Compound & Symmetry & Theory & Result \\
\hline
NbMoB3 & Cmcm & DFT-r2SCAN & absorption of a small sphere in water (400 to 700 nm) 16 μm²/μm³; absorption of a small sphere in water (700 to 1350 nm) 3.0 μm²/μm³ \\
CaMgCu2Ga2 & P-3m1 & DFT-r2SCAN & wavelength (dip in reflectance) 540 nm; reflectance (dip in reflectance) 45 % \\
Zr2Ni2Zn3 & C2/m & DFT-r2SCAN & interband ε2 (3 eV) 14; interband ε2 (5 eV) 8.3 \\
Ag7Zn5In & Imm2 & DFT-r2SCAN & volume 16.8 Å³ per atom \\